compound	system	functional	remark	result
gaseous PtF(acac)	name: (acetylacetonato)fluoroplatinum	ωB97X-D3(BJ)	-	Hirshfeld partial charge on platinum 0.42 e; Hirshfeld partial charge on fluorine -0.37 e; net charge on the acac moiety from Hirshfeld population analysis -0.05 e
hydroxylated monoclinic HfO2 (-111) facet with 2.3 terminal OH and 2.3 μ-OH groups per nm²	O atom (bonded to C; one of 3 alike) of intact adsorbed dicobalt hexacarbonyl tert-butylacetylene, coverage 0.76 per nm²	r2SCAN ΔSCF on r2SCAN+rVV10 geometries	not checked against measurements	initial-state part of the O 1s shift (relative to O bonded to C in gaseous CCTBA) 0.64 eV
rhombohedral YOF	Se substituting for O, with the pure elements as reservoirs	hybrid DFT (HSE06)	not checked against measurements	defect formation energy at the valence band maximum (q = -2) 17.95 eV; defect formation energy at the valence band maximum (q = -3) 24.39 eV; defect formation energy at the valence band maximum (q = -4) 30.96 eV
an O vacancy with added S near the interface of orthorhombic Hf0.5Zr0.5O2(100) on amorphous SiO2	0.7 Å into the orthorhombic Hf0.5Zr0.5O2 from interface 1	hybrid DFT (HSE06)	one site in one model; a metastable level; the defect moves or rebonds away from this site; includes a wider rearrangement of the stack; this method missed its lab check	thermodynamic transition level (+6/+5) with respect to the valence band maximum of orthorhombic Hf0.5Zr0.5O2 3.05 eV; thermodynamic transition level (+5/+4) with respect to the valence band maximum of orthorhombic Hf0.5Zr0.5O2 1.47 eV
monoanion [B(C6H5O7)(OH)]⁻ in water solution	tetrahedral, singlet, ligand bound by 1 alcohol O and 2 carboxyl O, protonated at carboxyl O; ligand, in any protonation state: citrate	ωB97M-V/SMD//B3LYP-D4 with 12 explicit outer waters	-	net IAO charge on the outer-sphere waters -0.19 e
MgO	Re substituting for Mg, in its lowest form at each charge	hybrid DFT (HSE06)	the supercell may bias an open shell's anisotropy; not checked against measurements	slope of defect formation energy vs. (001) biaxial tensile strain, charge state +2, Fermi level at VBM -84 meV/%; strain derivative of the defect formation energy under uniaxial tension along [110], charge state +2, Fermi level at the VBM -40 meV/%
clean RuO2(110)	ordered monolayer of the sulfonic acid C6H6O3S (R-SO3H → RSO3* + H*, R = phenyl, H* on a surface anion), 2.55 molecules per nm², 1 per cell	BEEF-vdW on rev-vdW-DF2 geometries	not checked against measurements; r2SCAN+rVV10's magnetism here may be an artefact; without spin, though the layer may be magnetic	monolayer formation energy per molecule from the uncoated substrate and the vapor (negative values favorable) -2.84 eV
amorphous HfO2/monolayer MoS2 stack	Hf atom (bonded to 5 O at 1.90 to 2.12 Å; 2.2 Å from the defect's centre; 5.2 Å into the amorphous HfO2 from the interface) at an O vacancy (charge +2; 3.1 Å into the amorphous HfO2 from the interface) in a stack	r2SCAN ΔSCF on HSE06+D3(BJ) geometries	atoms' shifts narrowly missed their lab check; one small model of the interface; the frozen core made Hf's shifts 21% too large in test molecules	Hf 4f core-level shift relative to the same atom in the defect-free structure 0.78 eV
HCHO* → HCO* + H* on Ru(0001) precovered with 2.9 PF3/nm²	1.02 nm² cell	optB88-vdW//rev-vdW-DF2	the same calculation in rev-vdW-DF2 missed its lab check on clean surfaces' barriers; any barrier to entering the layer is left out	transition-state energy referenced to the vapour-phase reactant -1.15 eV
free-standing Hf0.5Zr0.5O2 slab (parent phase: tetragonal P42/nmc, orientation: (100), cation layers: 8)	indexed on a 3.6 × 3.6 × 5.2 Å cell, Hf and Zr in alternate planes, with 1 NH3 taken up on each face per 37 Å² cell	r2SCAN on r2SCAN+rVV10 geometries	not checked against measurements; the bare film is only metastable; it may have no barrier to the lower form; only metastable	mean NH3 uptake energy per molecule, relative to the adsorbate-free film (negative if downhill) -1.520 eV
amorphous In2O3	O atom (bonded to 4 In; 3.07 Å from the defect) at interstitial H (charge -1; as a hydroxyl; nearest metals In at 2.3 Å, In at 2.6 Å, In at 2.7 Å, In at 2.9 Å and In at 3.0 Å)	DFT (r2SCAN)	such values missed their lab check; a learned potential made the glass; metals trap two of the electrons, and in HSE06 such forms are almost never as stable as charge +1; includes a lasting rearrangement of the glass	C_Q (e²qQ/h) of ¹⁷O 1.54 MHz; quadrupole asymmetry parameter η 0.36
phosphorus-doped oxide (PSG) with 1 P per 8 Si (Si32P4O74 cell)	reaction P=O + H2 → P(H)-OH of one molecule with one P=O bond, at one 1.45 Å bond picked as typical, with the attacked P bonded to O at 1.45, O at 1.57, O at 1.58 and O at 1.58 Å, and the double bond's O to 1 P	rev-vdW-DF2 on r2SCAN+rVV10 geometries	not checked against measurements; the glass is a bond-switching model	reactant complex energy with respect to the isolated molecule and the empty glass -0.10 eV